formula  space group  theory  result
monoclinic Au2Sr3P4  C2/m, no. 12  DFT-r2SCAN  interband ε2 (3 eV) 9.9; interband ε2 (5 eV) 6.1
rhombohedral MoTiC2  R-3m, no. 166  DFT-r2SCAN  interband ε2 (0.5 eV) 48; interband ε2 (0.75 eV) 41; interband ε2 (1 eV) 48; interband ε2 (1.25 eV) 29; interband ε2 (1.5 eV) 19; interband ε2 (2 eV) 14
cubic AlRuNiV  F-43m, no. 216  DFT-r2SCAN  interband ε2 (0.5 eV) 33; interband ε2 (0.75 eV) 47; interband ε2 (1 eV) 33; interband ε2 (1.25 eV) 31; interband ε2 (1.5 eV) 27; interband ε2 (2 eV) 23
tetragonal Ag3La4Sb8  I-42m, no. 121  r2SCAN+rVV10  interband ε2 (3 eV) 15; interband ε2 (5 eV) 7.5
CoMnTe  F-43m  DFT-r2SCAN  interband ε2 (3 eV) 18; interband ε2 (5 eV) 7.9
tetragonal RuNiTi4  P4/mmm, no. 123  DFT-r2SCAN  interband ε2 (3 eV) 20; interband ε2 (5 eV) 10
rhombohedral Ni2TiHf  R-3m, no. 166  DFT-r2SCAN  interband ε2 (0.5 eV) 76; interband ε2 (0.75 eV) 57; interband ε2 (1 eV) 29; interband ε2 (1.25 eV) 34; interband ε2 (1.5 eV) 23; interband ε2 (2 eV) 23
Ta2PdS5  Cmcm  r2SCAN+rVV10  interband ε2 (3 eV) 9.0; interband ε2 (5 eV) 7.2
rhombohedral Y8CAs3Se3  R-3m, no. 166  r2SCAN+rVV10  interband ε2 (0.5 eV) 29; interband ε2 (0.75 eV) 11; interband ε2 (1 eV) 4.3; interband ε2 (1.25 eV) 5.7; interband ε2 (1.5 eV) 5.0; interband ε2 (2 eV) 3.2
tetragonal Sn6Ir4Y  I-42m, no. 121  DFT-r2SCAN  interband ε2 (0.5 eV) 19; interband ε2 (0.75 eV) 16; interband ε2 (1 eV) 18; interband ε2 (1.25 eV) 9.7; interband ε2 (1.5 eV) 8.3; interband ε2 (2 eV) 12
rhombohedral Pd8YCa3  R3m, no. 160  DFT-r2SCAN  interband ε2 (3 eV) 11; interband ε2 (5 eV) 5.2
YB2C2  I4/mcm  DFT-r2SCAN  interband ε2 (3 eV) 6.6; interband ε2 (5 eV) 4.0
orthorhombic V3Eu5O7S6  Pmmn, no. 59  DFT-r2SCAN  interband ε2 (0.5 eV) 8.7; interband ε2 (0.75 eV) 4.2; interband ε2 (1 eV) 1.8; interband ε2 (1.25 eV) 1.8; interband ε2 (1.5 eV) 2.1; interband ε2 (2 eV) 3.2
monoclinic Sc6As3PS2  C2/m, no. 12  DFT-r2SCAN  interband ε2 (0.5 eV) 3.2; interband ε2 (0.75 eV) 0.96; interband ε2 (1 eV) 1.4; interband ε2 (1.25 eV) 3.5; interband ε2 (1.5 eV) 5.4; interband ε2 (2 eV) 7.5
hexagonal AuNb4C2Sb  P-6m2, no. 187  DFT-r2SCAN  interband ε2 (3 eV) 19; interband ε2 (5 eV) 11
monoclinic Bi2Ga3Ba2  C2/m, no. 12  r2SCAN+rVV10  interband ε2 (3 eV) 15; interband ε2 (5 eV) 6.4
CaScAgAu  F-43m  DFT-r2SCAN  interband ε2 (3 eV) 4.2; interband ε2 (5 eV) 6.9
ZrRhIr  P63/mmc  DFT-r2SCAN  interband ε2 (3 eV) 20; interband ε2 (5 eV) 18
tetragonal AuCuPt  I4mm, no. 107  DFT-r2SCAN  interband ε2 (0.5 eV) 24; interband ε2 (0.75 eV) 21; interband ε2 (1 eV) 25; interband ε2 (1.25 eV) 23; interband ε2 (1.5 eV) 23; interband ε2 (2 eV) 18
trigonal Al4Ag9Mg2  P-3m1, no. 164  DFT-r2SCAN  interband ε2 (3 eV) 12; interband ε2 (5 eV) 3.0
tetragonal Co2FeW  P4/mmm, no. 123  DFT-r2SCAN  interband ε2 (0.5 eV) 22; interband ε2 (0.75 eV) 28; interband ε2 (1 eV) 37; interband ε2 (1.25 eV) 43; interband ε2 (1.5 eV) 55; interband ε2 (2 eV) 48
orthorhombic AlZrY2  Imm2, no. 44  DFT-r2SCAN  interband ε2 (0.5 eV) 49; interband ε2 (0.75 eV) 45; interband ε2 (1 eV) 31; interband ε2 (1.25 eV) 27; interband ε2 (1.5 eV) 23; interband ε2 (2 eV) 21
hexagonal In2PtMg6  P-62m, no. 189  DFT-r2SCAN  interband ε2 (3 eV) 8.6; interband ε2 (5 eV) 2.6
monoclinic RhRu5Ta6  C2/m, no. 12  DFT-r2SCAN  interband ε2 (3 eV) 25; interband ε2 (5 eV) 16